* CoFe3B4 in Pm: revPBE electronic density of states near the Fermi level (within about 0.2 eV) 0.683 states/eV per atom, spin polarization near the Fermi level -70.76 %, largest atomic spin magnetic moment 1.311 Bohr magnetons
* Ba1 Li1 P1 in P-62m, no. 189, +0.8% biaxial strain in the (0001) plane: PBEsol (remark: without LO-TO splitting) highest Γ-point phonon frequency 286 cm⁻¹
* MgGeNP in P3m1, +1% uniaxial strain along [11-20]: PBEsol calculated Eg (direct) 1.805 eV
* Bi1 Mg1 in P-6m2, no. 187, -2% biaxial strain in the (0001) plane: PBEsol lowest optical phonon frequency at Γ (imaginary shown as negative) 106.4 cm⁻¹